an In vacancy near the interface of amorphous HfO2 on amorphous In2O3 (3.0 Å into the amorphous In2O3 from interface 1) was studied in DFT-HSE06 (remark: one site in one model; a metastable level; the glass itself may hold the carrier; includes a wider rearrangement of the stack; this method missed its lab check), where its (+1/0) charge transition level above the a-In2O3 VBM equals 1.60 eV, its (0/-1) charge transition level above the a-In2O3 VBM equals 1.41 eV and its (-2/-3) charge transition level above the a-In2O3 VBM equals 1.35 eV.